Simulation summary

With DFT-r2SCAN, we obtain for TaNbNi10 in P-1, triclinic a mean nearest-neighbour (NN) distance of niobium for a coordination number of 12 of 2.552 Å.
Calculations on NbMoIr3Co3 in Amm2 with DFT-r2SCAN yield a mean nearest-neighbour (NN) distance of niobium for a coordination number of 12 of 2.691 Å.